First-principles data

Within r2SCAN+D3(BJ), the point defect N_S (site 1 of 2) in Hf3ZrS2Se6 [P3m1] (on 1 of 8 sublattice sites) is found to have an a-axis lattice constant of 3.716 Å, a c-axis length of 24.27 Å, an average bond length at the dopant site (3 nearest neighbors) of 2.070 Å and a change in average atomic volume of -1.771 %. The point defect Cd_Mn in Heusler MnCo2Ge (on 1 of 8 sublattice sites) was studied in PBEsol+DMFT, where its largest persistent d-electron local moment in the paramagnet equals 3.453 μ_B and its highest instantaneous on-site magnetic moment of the d electrons equals 3.626 μ_B. Ni2CuIn [I-4m2] was studied in DFT-PBEsol, where its lowest zone-center optical phonon frequency (negative if imaginary) equals 136.5 1/cm. The point defect Pt_Ni in HfNi2As2 [P-3m1] (on 1 of 12 sublattice sites) was studied in DFT (r2SCAN), where its D(E) averaged from about 0.4 eV below to about 0.4 eV above E_F equals 0.560 states/eV per atom.